We ran DFT (PBEsol) on BaCaZn$_{4}$O$_{6}$ (C2/m) and found that its cell volume per atom is 12.4 A^3/atom.
We ran DFT-LDA on the Zn$_\text{Ga}$ defect (site 3 of 3) in InGa$_{5}$P$_{6}$ (Pmm2) (sublattice concentration 1/10) (remark: doubtful: it includes the strain energy of another functional's geometry) and found that its substitution energy is 0.86 eV.
We ran r²SCAN+D3(BJ)-ATM on Y4SeS7 (P1) and found that its m$_{e}$* is 0.43 mₑ.
When the (100) surface of Pt2ZnGa2 (P4/mbm) (3.5 Å film) is calculated with r²SCAN+SOC (remark: doubtful: it includes the strain energy of another functional's geometry), the surface formation energy is 1.48 J m-2.